Calculated properties

## TiMoCo (0 1 0) (Ima2), 5.8 Å thick film
EAM (force field) results
surface energy per unit area: 2.05 J/m²

## KLiZnS2 (I-4m2), (100) surface, 3.9 Å film
DFT-PBE results
ionization potential: 4.86 eV